Computed values

Ca2 Ga1 Li1 [Fm3̄m] by DFT (PBEsol) → ρ_calc 2.57 g/cc, density of states at the Fermi level 0.62 per eV per atom
Ge3 Hg3 O17 Si5 [P1] by r2SCAN meta-GGA → E_form -2.20 eV atom⁻¹
Li1 N4 Zr3 [I4/mmm] by phonons alone in r²SCAN, at 300 K → electron mean free path λ at room temperature (r2SCAN) 8.4 nm
Pt1 Zr2 [I4/mmm] by DFT (PBEsol) → ρ_ph(300 K) along the most conductive axis 16.34 uOhm cm, ratio of the largest to the smallest principal resistivity 1.02, electron-phonon resistivity at 77 K in the Ziman approximation 3.29 uOhm cm, phonon-limited (1/ρ)(dρ/dT) at room temperature 0.348 % per K, Drude scattering time τ at room temperature 11.7 fs, unscreened plasma energy ħω_p calculated with the PBEsol functional 5.04 eV
PbFCl-type ZrOS by r2SCAN meta-GGA → average electron effective mass 0.43 m_0
As2 Cs1 Ru2 [I4/mmm] by r²SCAN, from the optical spectrum → intraband plasma energy ħω_p 3.03 eV
Br1 Pb2 S2 Tl1 [C2/m], gap: own, wavelength: 589, thickness: 500 by r²SCAN+rVV10 → Δn(589 nm) 0.341
TiOsIrGa [F-43m] by r2SCAN meta-GGA → magnetization M 0.00 μB per atom
K2HgTe2 [C2/m] by r²SCAN+rVV10 → magnetization M 0.00 μB per atom
RbZn4N3 [R-3m] by r2SCAN meta-GGA → cell volume per atom 13.6 A^3/atom
α-spodumene (LiAlSi₂O₆) by DD-r²SCANH → theoretical electronic band gap 9.84 eV
Cu1 Ge2 La3 [Pnma] by r2SCAN meta-GGA → cell volume per atom 26.9 A^3/atom